Simulation summary

At the r2SCAN + Landauer transport level, O at the Σ3 (112) coherent twin (symmetric tilt about [1-10]) in bcc W (interstitial segregant, 1.36 atoms/nm² of boundary) (remark: this method missed its lab check on pure metals' clean boundaries; the functionals differ widely on the added resistance; may not be converged) shows an excess specific resistance relative to the clean boundary of 0.104 fΩ m², a specific resistance (resistance × area) of 1.10 fΩ m², a R̄ of 48.0 % and a specific Landauer conductance (per unit area) of 0.4364 ×10¹⁵ S/m².